| compound | case | functional | remark | nuclear quadrupole coupling constant C_Q of ⁷¹Ga [MHz] |
|---|---|---|---|---|
| amorphous InGaZnO$_{4}$ cooled from the melt at 270 K/ps | Ga atom (bonded to 5 O; 3.61 Å from the defect) at an O vacancy (charge +2; the missing O was bonded to 1 Ga and 2 Zn; nearest metals Zn at 2.2 Å, Zn at 2.4 Å, Ga at 2.5 Å, Ga at 2.7 Å and Ga at 2.7 Å) | HSE06 on r²SCAN geometries | such values missed their lab check; a learned potential made the glass; includes a lasting rearrangement of the glass | 22.5 |